Compound & Case & Functional & Remark & Base-10 logarithm of the rate constant over the barrier, in s⁻¹, at 25 °C & Base-10 logarithm of the rate constant over the barrier, in s⁻¹, at 250 °C & Base-10 logarithm of the rate constant over the barrier, in s⁻¹, at 600 °C \\
\hline
Si(100)-(2×1), with one Cl on each dimer atom & etch step (*Ge)SiCl3 + *Ge-Cl → *Ge-*Ge + SiCl4(g) (SiCl4 leaving, with a neighbour's Cl; once the site has reacted with 2 Cl2; Ge in place of three of the site's Si neighbours), 1.18 nm² cell & transition-state theory on HSE06-D3(BJ)//r²SCAN+rVV10 with a ωB97M-V cluster correction & r2SCAN+rVV10 missed its lab check on barriers; includes the strain of a crowded layer & 4.7 & 8.3 & 10.3 \\